[MACE-MPA-0 (machine-learned potential)] As1 Cu1 In2 Se2 (I-4m2), (001)-plane biaxial strain: +1.5%: lowest zone-centre optic mode frequency (negative when imaginary) = 48.85 cm^-1
[DFT-r2SCAN] Al2 As3 Ga1 (I-4m2), under uniaxial strain of +2% in the [001] direction, other dimensions fixed: computed E_gap = 1.66 eV
[PET-OMAD-S (machine-learned potential)] 1T-PdTe2: Voigt–Reuss–Hill shear modulus = 28.11 GPa, E_Hill = 75.04 GPa, C11 = 130.9 GPa, C12 = 52.82 GPa, C13 = 58.14 GPa, C33 = 91.02 GPa
[DFT-HSE06] ScGa2Al2N5 (R3m): atomic volume = 11.6 A^3/atom
[mTASK] Fe2 Pr1 (Fd-3m) (remark: doubtful: the run may have ended in a false, metastable or unconverged electronic or spin state): magnetization M = 2.06 μB per atom
[DFT-r2SCAN] Cd5 S2 Se3 (Imm2): lowest zone-centre optic mode frequency (negative when imaginary) = 34.23 cm^-1
[SevenNet-l3i5 (machine-learned potential)] LuRu3B (Pm-3m), on the lattice of HfRu3B (remark: without LO-TO splitting): highest phonon wavenumber at q = 0 (without LO–TO splitting) = 622 cm^-1
[DFT-HSE06] In3AlAs4 (P3m1): lowest zone-centre optic mode frequency (negative when imaginary) = 39.35 cm^-1
[PET-OMat-S+D3(BJ) (machine-learned potential)] Mg2 Pb2 S1 Se3 (P3m1): atomic volume = 31.0 A^3/atom
[DFT-PBEsol] Hg1 P1 Rb1 (P4/nmm): atomic volume = 27.2 A^3/atom
[HSE06+BSE] Bi1 F6 Ga1 (R-3), (11-20)-plane biaxial strain: +0.5%: binding energy of the first direct exciton = 1.279 eV, photon energy of the first optically allowed exciton resonance = 5.287 eV, n_BSE(589 nm) = 1.704
[DFT-PBEsol] NiW3B4 (Cm), +3.6% shear strain between [100] and [010]: density of states within about 0.2 eV of the Fermi energy = 0.387 states/eV per atom, strain energy per atom = 7.523 meV per atom, shearing stress = 6.826 GPa
[DFT-r2SCAN] RbIrS2 (R-3m): atomic volume = 24.9 A^3/atom
[HSEsol] Nb5 Ru1 (P4/mmm) (remark: without LO-TO splitting): highest phonon wavenumber at q = 0 (without LO–TO splitting) = 262 cm^-1
[GLLB-SC] BaSbH (R3m): mh* (harmonic average over directions) = 0.290 m0
[DFT (LDA)] Al4 Fe1 Ni3 (P4/mmm), (100)-plane biaxial strain: -2.4%: density of states within about 0.2 eV of the Fermi energy = 0.625 states/eV per atom
[DFT-r2SCAN] infinite-layer SrCuO2 (P4/mmm): product of resistivity and electron mean free path in the ab plane = 13.69 10⁻¹⁶ Ω m², ρλ figure of merit for c-axis transport = 2181 10⁻¹⁶ Ω m²
[vdW-DF2] Al1 Ga1 Se1 Te2 (Cmc2_1): atomic volume = 30.7 A^3/atom
[revTPSS] Mn2GaGe (Fm-3m): enthalpy of formation = -0.10 eV per atom
[optPBE-vdW] Ni3 Pd1 Si4 (Amm2), (100)-plane biaxial strain: -2%: density of states within about 0.2 eV of the Fermi energy = 0.283 states/eV per atom, strain energy per atom = 6.015 meV per atom, average in-plane stress (σxx + σyy)/2 (tensile > 0) = -4.054 GPa
[WC] Au1 Ge3 Sr1 (I4mm): density of states within about 0.2 eV of the Fermi energy = 0.264 states/eV per atom
[HSE06+D3(BJ)] As4 Se5 (P2_1/m), pressure: 1.5 GPa: lowest zone-centre optic mode frequency (negative when imaginary) = 27.30 cm^-1
[SevenNet-0+D3(BJ) (machine-learned potential)] Al2 In1 N5 Sc2 (R3m): atomic volume = 10.3 A^3/atom
[DFT-PBEsol] O6 Sc2 Sr1 Ti1 (P-3m1): bulk modulus = 150 GPa
[DFT-PBEsol] Cu2 Ni1 Si1 (I-4m2): density of states within about 0.2 eV of the Fermi energy = 0.436 states/eV per atom, Fermi-surface average of vF = 6.561 10⁵ m/s, Voigt–Reuss–Hill shear modulus = 56.77 GPa, E_Hill = 155.2 GPa, C11 = 236.2 GPa, C12 = 160.7 GPa
[PET-OMAD-S (machine-learned potential)] Ge3 Si1 (R3m): Voigt–Reuss–Hill shear modulus = 42.43 GPa, E_Hill = 105.9 GPa, C11 = 133.7 GPa, C12 = 42.02 GPa, C13 = 34.40 GPa, C33 = 140.7 GPa
[DFT-PBEsol] Al3 Rh2 Ta1 (P4/mmm): atomic volume = 14.2 A^3/atom
[MS1] Mn1 Ta2 Ti1 (P4/mmm): atomic volume = 15.6 A^3/atom
[MACE-MPA-0 (machine-learned potential)] Ga2 P3 Sc1 Zr6 (C2/m): lowest zone-centre optic mode frequency (negative when imaginary) = 65.45 cm^-1
[DFT-HSE06] Cu4 S4 Zr1 (I-42m): computed minimum vertical band gap = 2.950 eV
[PET-MAD-S 1.6+D3(BJ) (machine-learned potential)] Hf3 O8 Zr1 (P-4m2): atomic volume = 11.1 A^3/atom
[DFT-PBEsol] Au2AgAl (Immm): computed E_gap = 0.00 eV